Relaxed structures from a DFT study of the reaction La-O-H* + Zr(NMe2)4 → La-O-Zr(NMe2)3* + HNMe2 (next cycle's ligand exchange; following O-H* + LaCp3 → O-La(C5H5)2* + CpH and then O-La(C5H5)2* + H2O → O-La(C5H5)(OH)* + CpH and then O-La(C5H5)(OH)* + H2O → O-La(OH)2* + CpH; the grafted La is bonded to two O and two OH of the surface) on α-cristobalite SiO2(101) with 4.9 single silanols per nm²

They can include metastable forms, forms that only their symmetry keeps from distorting, and reference structures, such as a clean host or a free molecule. Many lattices were held, and may come from another functional. Learned potentials proposed many of the starting structures, and made any amorphous part.

A slab (6 C, 34 H, 1 La, 3 N, 66 O, 32 Si and 1 Zr atoms), relaxed in r2SCAN+rVV10 with the first 40 atoms held:
143
Lattice="12.8567 0 0 -2.0524 12.6918 0 0 0 27.5" pbc="T T F"
H 7.08 2.814 6
H 3.353 5.987 6
H -0.375 9.16 6
H 8.755 12.333 6
H 1.73 0.184 6.474
H 10.859 3.357 6.474
H 7.132 6.53 6.474
H 3.405 9.703 6.474
O 5.86 1.102 7.332
O 2.133 4.275 7.332
O 11.262 7.448 7.332
O 7.535 10.621 7.332
Si 6.589 2.542 7.355
Si 2.862 5.715 7.355
Si -0.866 8.888 7.355
Si 8.264 12.061 7.355
Si 2.254 0.294 7.843
O 9.266 0.518 7.774
Si 11.383 3.467 7.843
O 5.539 3.691 7.774
Si 7.656 6.64 7.843
O 1.812 6.864 7.774
Si 3.929 9.813 7.843
O 10.942 10.037 7.774
O 0 2.816 7.898
O 9.129 5.989 7.898
O 5.402 9.162 7.898
O 1.675 12.335 7.898
Si 5.232 0.017 8.345
O 2.383 1.84 8.29
Si 1.505 3.19 8.345
O 11.512 5.013 8.29
Si 10.634 6.363 8.345
O 7.785 8.186 8.29
Si 6.907 9.536 8.345
O 4.058 11.358 8.29
O 7.806 2.577 8.414
O 4.078 5.75 8.414
O 0.351 8.923 8.414
O 9.48 12.096 8.414
Si 5.381 4.895 8.849
Si 9.109 1.726 8.857
O 10.415 2.67 8.863
O 6.677 5.856 8.863
Si 1.648 8.062 8.855
O 2.95 9.024 8.865
Si 10.774 11.233 8.85
O -0.773 12.184 8.868
O 1.5 3.801 9.846
O 10.679 7.041 9.791
O 6.921 10.186 9.828
O 5.275 0.611 9.851
O 5.198 4.32 10.342
O 10.522 10.626 10.326
O 8.922 1.204 10.377
O 1.469 7.476 10.353
O 9.243 5.319 11.166
Si 9.985 6.751 11.21
O 5.411 8.539 11.205
Si 4.536 0.435 11.267
O 0.079 2.156 11.317
Si 0.86 3.583 11.317
Si 6.255 9.918 11.265
O 1.671 11.724 11.279
O 8.928 7.95 11.481
O 3.597 1.695 11.568
O 5.253 11.144 11.637
O -0.149 4.798 11.662
Si 9.389 1.457 11.913
Si 5.7 4.552 11.865
Si 1.916 7.689 11.895
Si 10.989 10.805 11.862
O -0.389 10.175 12.049
O 7.166 3.948 12.121
O 10.827 0.771 12.182
O 5.798 6.13 12.224
O 3.394 7.104 12.172
O 2.018 9.271 12.241
O -1.74 12.367 12.234
O 11.162 6.853 12.307
Si 1.132 10.611 12.329
Si 12.395 1.086 12.412
O 9.508 2.991 12.358
O 2.027 3.583 12.439
Si 8.707 4.422 12.441
Si 4.943 7.487 12.355
O 7.386 9.874 12.421
O 5.674 0.394 12.464
Si 8.714 8.974 12.711
Si 5.035 12.301 12.724
O 8.286 0.665 12.825
Si 3.381 2.763 12.803
O 4.638 3.804 12.824
Si -0.426 5.958 12.771
O 9.962 10.007 12.83
O 0.879 6.92 12.861
O 8.932 5.229 13.785
O 5.213 8.183 13.816
O 1.346 11.323 13.779
O -0.233 1.644 13.918
H 8.648 7.146 13.986
O 8.412 8.105 14.055
H 6.152 8.198 14.064
H 0.669 1.88 14.17
O 3.294 1.986 14.187
O -0.79 5.344 14.225
O 4.752 11.665 14.225
H 11.103 5.221 14.311
H 4.853 10.708 14.319
H 1.102 10.986 14.671
H 10.353 0.57 14.836
H 5.674 4.401 15.007
La 4.681 0.47 15.149
H 8.022 4.954 15.061
H 11.075 2.945 15.349
H 5.903 6.131 15.327
C 6.06 5.123 15.728
H 6.929 12.598 15.743
C 9.86 0.553 15.815
N 7.492 4.872 15.987
N 9.469 1.881 16.239
O 6.195 1.712 16.262
C 10.583 2.811 16.319
O 1.522 11.661 16.343
H 7.919 6.91 16.403
H 10.567 0.105 16.529
H 10.237 3.806 16.647
H 5.487 5.033 16.658
Zr 7.712 2.732 16.759
C 8.054 5.922 16.858
H 11.343 2.479 17.044
H 9.125 5.755 16.994
H 1.183 11.25 17.139
H 7.567 5.901 17.835
H 5.582 3.088 18.816
N 7.687 3.107 18.775
H 9.763 3.132 19.097
C 6.433 3.221 19.493
C 8.828 3.232 19.656
H 6.329 4.207 19.974
H 8.841 4.208 20.167
H 6.348 2.462 20.287
H 8.823 2.456 20.438

A slab (6 C, 34 H, 1 La, 3 N, 66 O, 32 Si and 1 Zr atoms), relaxed in r2SCAN+rVV10 with the first 40 atoms held:
143
Lattice="12.8567 0 0 -2.0524 12.6918 0 0 0 27.5" pbc="T T F"
H 7.08 2.814 6
H 3.353 5.987 6
H -0.375 9.16 6
H 8.755 12.333 6
H 1.73 0.184 6.474
H 10.859 3.357 6.474
H 7.132 6.53 6.474
H 3.405 9.703 6.474
O 5.86 1.102 7.332
O 2.133 4.275 7.332
O 11.262 7.448 7.332
O 7.535 10.621 7.332
Si 6.589 2.542 7.355
Si 2.862 5.715 7.355
Si -0.866 8.888 7.355
Si 8.264 12.061 7.355
Si 2.254 0.294 7.843
O 9.266 0.518 7.774
Si 11.383 3.467 7.843
O 5.539 3.691 7.774
Si 7.656 6.64 7.843
O 1.812 6.864 7.774
Si 3.929 9.813 7.843
O 10.942 10.037 7.774
O 0 2.816 7.898
O 9.129 5.989 7.898
O 5.402 9.162 7.898
O 1.675 12.335 7.898
Si 5.232 0.017 8.345
O 2.383 1.84 8.29
Si 1.505 3.19 8.345
O 11.512 5.013 8.29
Si 10.634 6.363 8.345
O 7.785 8.186 8.29
Si 6.907 9.536 8.345
O 4.058 11.358 8.29
O 7.806 2.577 8.414
O 4.078 5.75 8.414
O 0.351 8.923 8.414
O 9.48 12.096 8.414
Si 9.108 1.721 8.85
Si 5.38 4.891 8.848
Si 10.773 11.237 8.847
O 10.408 2.678 8.863
O 6.678 5.852 8.863
Si 1.65 8.063 8.854
O 2.951 9.022 8.867
O -0.772 12.184 8.868
O 5.28 0.638 9.832
O 1.552 3.8 9.842
O 10.679 7.015 9.817
O 6.871 10.185 9.833
O 8.941 1.143 10.346
O 5.206 4.279 10.327
O 1.458 7.475 10.348
O 10.504 10.656 10.328
O 0.118 2.109 11.245
O 9.205 5.328 11.182
Si 10.001 6.737 11.246
Si 4.576 0.431 11.261
Si 0.91 3.526 11.297
O 5.438 8.554 11.288
Si 6.243 9.959 11.307
O 1.739 11.699 11.255
O 3.582 1.658 11.564
O -0.122 4.732 11.622
O 8.974 7.932 11.588
O 5.26 11.163 11.749
Si 11.046 10.814 11.842
Si 9.426 1.374 11.874
Si 5.683 4.52 11.854
Si 1.934 7.668 11.885
O -0.341 10.155 11.93
O 10.885 0.733 12.137
O 7.158 3.907 12.12
O 3.403 7.052 12.129
O 9.57 2.945 12.233
O 5.816 6.099 12.16
Si 8.703 4.301 12.337
O 2.04 9.238 12.264
Si 1.168 10.593 12.291
O -1.659 12.365 12.263
O 5.708 0.447 12.435
Si 12.443 1.07 12.375
O 11.155 6.723 12.379
Si 4.948 7.445 12.369
O 7.45 9.933 12.39
O 2.027 3.523 12.467
Si -0.375 5.869 12.745
Si 8.752 9.048 12.739
O 8.342 0.663 12.828
Si 3.399 2.703 12.822
O 4.633 3.774 12.817
O 0.882 6.885 12.837
O 10.04 10.024 12.835
Si 5.04 12.319 12.875
O 8.932 5.014 13.793
O 1.258 11.295 13.755
O -0.179 1.734 13.85
O 5.156 8.01 13.879
H 9.845 4.98 14.12
H 6.074 8.176 14.134
H 0.734 1.699 14.17
O 3.345 1.92 14.203
O -0.734 5.167 14.175
H 8.689 7.382 14.228
O 8.418 8.307 14.155
H -0.354 4.295 14.335
O 4.7 11.895 14.366
H 1.347 10.818 14.639
La 4.759 0.272 15.054
H 3.108 7.219 15.736
H 1.838 8.459 15.726
H 5.287 10.921 15.882
H 7.024 9.314 16.144
O 1.963 11.04 16.11
H 5.411 8.546 16.243
C 2.394 7.773 16.368
C 6.094 9.244 16.721
H 1.682 7.041 16.781
N 5.446 10.564 16.84
H 7.368 11.459 17.007
O 5.641 0.102 17.246
N 3.075 8.503 17.428
H 5.996 12.526 17.369
Zr 3.141 10.574 17.544
C 6.379 11.514 17.476
H 4.463 6.927 17.723
H 6.339 8.869 17.718
H 6.058 0.618 17.94
C 3.781 7.581 18.291
H 6.486 11.274 18.537
H 3.087 6.923 18.839
H 4.387 8.111 19.036
H 3.959 0.274 19.075
N 2.561 11.01 19.494
C 1.927 12.249 19.899
H 0.889 12.084 20.229
H 2.942 9.093 20.292
C 2.508 10.052 20.581
H 4.511 0.024 20.745
H 1.471 9.859 20.901
H 3.054 10.417 21.466

A slab (6 C, 34 H, 1 La, 3 N, 66 O, 32 Si and 1 Zr atoms), relaxed in r2SCAN+rVV10 with the first 40 atoms held:
143
Lattice="12.8567 0 0 -2.0524 12.6918 0 0 0 27.5" pbc="T T F"
H 7.08 2.814 6
H 3.353 5.987 6
H -0.375 9.16 6
H 8.755 12.333 6
H 1.73 0.184 6.474
H 10.859 3.357 6.474
H 7.132 6.53 6.474
H 3.405 9.703 6.474
O 5.86 1.102 7.332
O 2.133 4.275 7.332
O 11.262 7.448 7.332
O 7.535 10.621 7.332
Si 6.589 2.542 7.355
Si 2.862 5.715 7.355
Si -0.866 8.888 7.355
Si 8.264 12.061 7.355
Si 2.254 0.294 7.843
O 9.266 0.518 7.774
Si 11.383 3.467 7.843
O 5.539 3.691 7.774
Si 7.656 6.64 7.843
O 1.812 6.864 7.774
Si 3.929 9.813 7.843
O 10.942 10.037 7.774
O 0 2.816 7.898
O 9.129 5.989 7.898
O 5.402 9.162 7.898
O 1.675 12.335 7.898
Si 5.232 0.017 8.345
O 2.383 1.84 8.29
Si 1.505 3.19 8.345
O 11.512 5.013 8.29
Si 10.634 6.363 8.345
O 7.785 8.186 8.29
Si 6.907 9.536 8.345
O 4.058 11.358 8.29
O 7.806 2.577 8.414
O 4.078 5.75 8.414
O 0.351 8.923 8.414
O 9.48 12.096 8.414
Si 9.109 1.721 8.848
Si 5.379 4.891 8.848
Si 10.774 11.237 8.848
O 10.408 2.679 8.863
O 6.678 5.852 8.862
Si 1.65 8.064 8.854
O 2.951 9.021 8.866
O -0.772 12.185 8.868
O 5.273 0.634 9.833
O 1.551 3.805 9.839
O 10.678 7.019 9.815
O 6.875 10.186 9.832
O 8.941 1.141 10.344
O 5.204 4.285 10.329
O 10.515 10.655 10.331
O 1.458 7.484 10.352
O 0.11 2.126 11.245
O 9.195 5.346 11.181
Si 9.996 6.752 11.244
Si 4.569 0.442 11.264
Si 0.905 3.54 11.293
O 5.428 8.563 11.283
Si 6.237 9.967 11.302
O 1.732 11.71 11.284
O 3.578 1.673 11.556
O -0.125 4.751 11.61
O 8.976 7.954 11.582
O 5.255 11.179 11.726
Si 11.045 10.827 11.848
Si 9.424 1.383 11.871
Si 5.678 4.53 11.857
Si 1.93 7.676 11.89
O -0.342 10.169 11.964
O 10.883 0.746 12.14
O 7.153 3.918 12.122
O 3.399 7.061 12.135
O 9.564 2.956 12.218
O 5.811 6.109 12.166
Si 8.699 4.313 12.333
O 2.037 9.244 12.277
Si 1.169 10.602 12.323
O -1.66 12.382 12.253
O 5.711 0.469 12.431
Si 12.441 1.084 12.375
O 11.15 6.737 12.377
Si 4.944 7.457 12.37
O 7.437 9.942 12.392
O 2.023 3.541 12.462
Si -0.382 5.879 12.74
Si 8.745 9.064 12.737
O 8.342 0.671 12.824
Si 3.391 2.715 12.817
O 4.627 3.784 12.819
O 0.877 6.892 12.841
O 10.026 10.049 12.838
Si 5.039 12.327 12.859
O 8.934 5.019 13.791
O 1.278 11.295 13.79
O -0.177 1.741 13.852
O 5.157 8.03 13.876
H 9.846 4.98 14.119
H 6.078 8.173 14.135
H 0.734 1.699 14.176
O 3.334 1.925 14.193
O -0.748 5.169 14.164
H 8.702 7.399 14.231
O 8.413 8.318 14.151
H -0.352 4.306 14.337
O 4.7 11.886 14.344
H 1.404 10.826 14.674
La 4.786 0.31 15.046
H 2.223 8.495 15.681
H 5.331 10.808 15.749
H 3.316 7.171 16.118
O 2.067 11.079 16.133
H 7 9.101 16.197
H 5.33 8.466 16.301
C 2.544 7.856 16.507
C 6.05 9.15 16.744
N 5.507 10.523 16.729
H 7.462 11.357 16.714
H 1.686 7.235 16.812
H 6.145 12.488 17.121
O 5.806 0.212 17.208
C 6.512 11.471 17.248
N 3.035 8.656 17.614
Zr 3.303 10.715 17.563
H 6.229 8.846 17.778
H 5.996 0.819 17.926
H 6.689 11.274 18.309
H 4.257 7.122 18.428
C 3.44 7.806 18.714
H 2.606 7.173 19.061
H 3.781 8.407 19.564
N 2.884 11.068 19.565
H 1.172 9.865 19.657
H 4.562 12.311 19.829
C 1.716 10.589 20.271
C 3.643 12.012 20.351
H 1.021 11.405 20.531
H 5.127 0.241 20.577
H 1.992 10.088 21.214
H 3.954 11.582 21.317

A slab (6 C, 34 H, 1 La, 3 N, 66 O, 32 Si and 1 Zr atoms), relaxed in r2SCAN+rVV10 with the first 40 atoms held:
143
Lattice="12.8567 0 0 -2.0524 12.6918 0 0 0 27.5" pbc="T T F"
H 7.08 2.814 6
H 3.353 5.987 6
H -0.375 9.16 6
H 8.755 12.333 6
H 1.73 0.184 6.474
H 10.859 3.357 6.474
H 7.132 6.53 6.474
H 3.405 9.703 6.474
O 5.86 1.102 7.332
O 2.133 4.275 7.332
O 11.262 7.448 7.332
O 7.535 10.621 7.332
Si 6.589 2.542 7.355
Si 2.862 5.715 7.355
Si -0.866 8.888 7.355
Si 8.264 12.061 7.355
Si 2.254 0.294 7.843
O 9.266 0.518 7.774
Si 11.383 3.467 7.843
O 5.539 3.691 7.774
Si 7.656 6.64 7.843
O 1.812 6.864 7.774
Si 3.929 9.813 7.843
O 10.942 10.037 7.774
O 0 2.816 7.898
O 9.129 5.989 7.898
O 5.402 9.162 7.898
O 1.675 12.335 7.898
Si 5.232 0.017 8.345
O 2.383 1.84 8.29
Si 1.505 3.19 8.345
O 11.512 5.013 8.29
Si 10.634 6.363 8.345
O 7.785 8.186 8.29
Si 6.907 9.536 8.345
O 4.058 11.358 8.29
O 7.806 2.577 8.414
O 4.078 5.75 8.414
O 0.351 8.923 8.414
O 9.48 12.096 8.414
Si 5.381 4.895 8.849
Si 9.109 1.726 8.856
O 10.415 2.67 8.863
O 6.677 5.856 8.863
Si 1.648 8.062 8.856
O 2.95 9.024 8.866
Si 10.774 11.233 8.85
O -0.773 12.184 8.869
O 1.501 3.803 9.845
O 10.678 7.04 9.791
O 6.922 10.187 9.828
O 5.273 0.612 9.851
O 5.202 4.317 10.342
O 10.523 10.627 10.326
O 8.919 1.199 10.374
O 1.466 7.478 10.354
O 9.239 5.324 11.174
Si 9.985 6.755 11.212
O 5.409 8.541 11.202
Si 4.534 0.437 11.267
O 0.073 2.162 11.313
Si 0.859 3.586 11.316
Si 6.253 9.919 11.263
O 1.669 11.726 11.28
O 8.93 7.956 11.481
O 3.596 1.697 11.567
O 5.249 11.145 11.632
O -0.147 4.804 11.658
Si 9.388 1.453 11.908
Si 5.7 4.554 11.865
Si 1.913 7.691 11.896
Si 10.989 10.811 11.862
O 7.165 3.95 12.128
O -0.391 10.179 12.053
O 10.825 0.767 12.176
O 5.797 6.133 12.219
O 3.392 7.105 12.17
O 2.016 9.272 12.244
O -1.738 12.374 12.229
O 9.509 2.988 12.348
O 11.161 6.857 12.31
Si 1.131 10.614 12.331
Si 12.392 1.09 12.407
O 2.023 3.582 12.44
Si 8.709 4.419 12.444
Si 4.941 7.489 12.352
O 7.382 9.876 12.421
O 5.674 0.396 12.462
Si 8.713 8.982 12.71
Si 5.033 12.301 12.722
O 8.285 0.663 12.823
Si 3.38 2.765 12.803
O 4.634 3.809 12.823
Si -0.427 5.96 12.772
O 9.958 10.017 12.831
O 0.878 6.922 12.865
O 8.942 5.213 13.795
O 5.209 8.188 13.812
O 1.345 11.326 13.78
O -0.242 1.651 13.913
H 8.655 7.157 13.993
O 8.414 8.113 14.057
H 6.148 8.209 14.06
H 0.657 1.897 14.168
O 3.296 1.988 14.188
O -0.794 5.34 14.223
O 4.75 11.661 14.221
H 11.099 5.218 14.308
H 4.846 10.703 14.311
H 1.113 10.989 14.677
H 10.378 0.562 14.824
H 5.695 4.396 14.998
H 8.048 4.943 15.067
La 4.681 0.47 15.15
H 5.943 6.13 15.286
H 11.109 2.939 15.408
C 6.082 5.129 15.709
H 6.922 12.594 15.685
C 9.86 0.533 15.79
N 7.508 4.865 15.991
O 6.205 1.717 16.238
N 9.477 1.858 16.231
O 1.527 11.64 16.332
C 10.597 2.774 16.363
H 7.938 6.902 16.409
H 10.542 0.061 16.513
H 5.497 5.065 16.633
Zr 7.729 2.722 16.75
H 10.252 3.76 16.72
C 8.067 5.913 16.864
H 9.137 5.744 17.008
H 11.338 2.411 17.092
H 1.186 11.235 17.13
H 7.574 5.895 17.839
H 5.62 3.215 18.749
N 7.72 3.053 18.774
H 9.779 2.906 19.156
C 6.454 3.231 19.46
C 8.838 3.062 19.691
H 6.416 4.193 19.997
H 6.273 2.436 20.2
H 8.91 4.018 20.234
H 8.749 2.266 20.448

A slab (6 C, 34 H, 1 La, 3 N, 66 O, 32 Si and 1 Zr atoms), relaxed in r2SCAN+rVV10 with the first 40 atoms held:
143
Lattice="12.8567 0 0 -2.0524 12.6918 0 0 0 27.5" pbc="T T F"
H 7.08 2.814 6
H 3.353 5.987 6
H -0.375 9.16 6
H 8.755 12.333 6
H 1.73 0.184 6.474
H 10.859 3.357 6.474
H 7.132 6.53 6.474
H 3.405 9.703 6.474
O 5.86 1.102 7.332
O 2.133 4.275 7.332
O 11.262 7.448 7.332
O 7.535 10.621 7.332
Si 6.589 2.542 7.355
Si 2.862 5.715 7.355
Si -0.866 8.888 7.355
Si 8.264 12.061 7.355
Si 2.254 0.294 7.843
O 9.266 0.518 7.774
Si 11.383 3.467 7.843
O 5.539 3.691 7.774
Si 7.656 6.64 7.843
O 1.812 6.864 7.774
Si 3.929 9.813 7.843
O 10.942 10.037 7.774
O 0 2.816 7.898
O 9.129 5.989 7.898
O 5.402 9.162 7.898
O 1.675 12.335 7.898
Si 5.232 0.017 8.345
O 2.383 1.84 8.29
Si 1.505 3.19 8.345
O 11.512 5.013 8.29
Si 10.634 6.363 8.345
O 7.785 8.186 8.29
Si 6.907 9.536 8.345
O 4.058 11.358 8.29
O 7.806 2.577 8.414
O 4.078 5.75 8.414
O 0.351 8.923 8.414
O 9.48 12.096 8.414
Si 9.11 1.721 8.851
O 10.408 2.68 8.866
Si 5.379 4.896 8.851
O 6.682 5.85 8.864
Si 1.65 8.065 8.854
O 2.955 9.019 8.865
Si 10.778 11.236 8.854
O -0.776 12.192 8.867
O 5.248 0.633 9.838
O 1.522 3.815 9.833
O 10.65 6.992 9.831
O 6.916 10.192 9.821
O 1.448 7.483 10.347
O 10.555 10.649 10.343
O 8.945 1.146 10.353
O 5.191 4.337 10.351
Si 4.5 0.415 11.248
O 0.031 2.168 11.248
O 5.435 8.524 11.202
O 1.628 11.716 11.243
Si 0.84 3.577 11.273
O 9.165 5.347 11.257
Si 9.966 6.755 11.266
Si 6.229 9.934 11.252
O 3.573 1.69 11.571
O -0.173 4.801 11.586
O 8.951 7.971 11.585
O 5.197 11.129 11.609
Si 9.387 1.368 11.895
Si 5.627 4.568 11.894
Si 1.901 7.731 11.884
Si 11.04 10.846 11.878
O 3.371 7.11 12.145
O -0.366 10.202 12.117
O 10.848 0.768 12.219
O 7.092 3.948 12.167
O 2.023 9.294 12.239
O -1.694 12.416 12.242
O 9.471 2.932 12.278
O 5.765 6.139 12.268
O 5.647 0.36 12.42
Si 12.414 1.115 12.393
O 1.96 3.574 12.433
Si 8.639 4.31 12.394
O 11.113 6.765 12.409
Si 4.913 7.505 12.359
O 7.379 9.943 12.39
Si 1.166 10.668 12.427
Si -0.403 5.918 12.739
Si 8.708 9.084 12.737
Si 4.991 12.276 12.729
O 8.309 0.566 12.797
Si 3.323 2.753 12.799
O 4.54 3.834 12.822
O 0.849 6.936 12.83
O 9.966 10.093 12.84
O 5.131 8.243 13.806
O -0.143 1.763 13.865
O 8.877 4.984 13.868
O 1.409 11.318 13.854
H 0.798 1.785 14.106
H 6.046 8.241 14.126
O 8.36 8.342 14.15
O 3.165 1.979 14.18
H 9.796 4.959 14.176
O -0.734 5.183 14.16
H 8.672 7.433 14.25
H 4.701 10.589 14.166
O 4.723 11.559 14.194
H -0.322 4.323 14.307
O 6.383 1.741 14.744
La 4.581 0.399 15.003
H 5.365 4.661 15.006
H 10.376 0.932 15.386
H 6.389 6.04 15.45
H 0.544 11.34 15.356
H 8.801 0.142 15.54
C 5.758 5.231 15.852
C 9.568 0.691 16.095
O 0.565 11.779 16.246
Zr 7.044 2.421 16.375
H 4.905 5.705 16.363
H -0.346 11.939 16.506
N 9.012 1.888 16.703
H 10.846 2.943 16.687
N 6.506 4.37 16.745
H 9.99 0.011 16.854
H 4.801 12.104 16.966
N 5.642 1.092 17.403
C 10.033 2.661 17.377
H 7.671 5.909 17.63
H 3.2 11.693 17.638
C 4.033 12.423 17.684
H 9.619 3.587 17.791
C 6.994 5.083 17.905
H 10.493 2.099 18.206
H 4.338 2.55 18.173
H 3.758 0.88 18.374
C 4.654 1.524 18.383
H 6.168 5.52 18.49
H 7.547 4.414 18.578
H 4.471 12.318 18.689
H 5.049 1.497 19.411
